When Zn$_{2}$HgCdS$_{4}$ [Pm, no. 6] is calculated with MACE-MPA-0+D3(BJ) (machine-learned potential), the E$_{form}$ is -0.62 eV per atom.
When MoSeS (molybdenum sulfoselenide) [C2/m, no. 12] is calculated with PBE+D3(BJ), the E$_{form}$ is -0.85 eV per atom.